compound	symmetry	functional	remark	formation energy per atom [eV/atom]
SrCaGe	F-43m	r2SCAN	-	-0.67
TiWV2Ge2	P4mm	r2SCAN	-	-0.35
RbAu3Te2	P-3m1	PET-OMat-S (machine-learned potential)	-	-0.40
CuAl2SeTe3	P1	PBEsol	-	-0.34
Sc4P3Se	Pm-3m	PBEsol	-	-1.62
ZrAg2	I4/mmm	r2SCAN	-	-0.04
Zn5Se4Te	R3m	SevenNet-0 (machine-learned potential)	-	-0.66
Ru3Zn	Pmmm	SevenNet-0 (machine-learned potential)	-	0.09
CdNSe3	R-3	HSE06+D3(BJ)	-	0.24
Sc2PdCu	P4/mmm	HSE06	-	-0.66
YSc4AlN6	Pmmm	LAK	doubtful: it includes the strain energy of another functional's geometry	-1.81
Rh3CuGa2	P-3m1	PBEsol	-	-0.53
Rb3KO2	P-4m2	r2SCAN	-	-1.11
TiGe3N4O2	P1	HSE06	-	-0.91
Li2SnGeSe2S2	Cm	BEEF-vdW	-	-0.79
Sb2Te2SeS	P-1	HSE06	doubtful: this method may have relaxed the cell to another structure than the given one	-0.14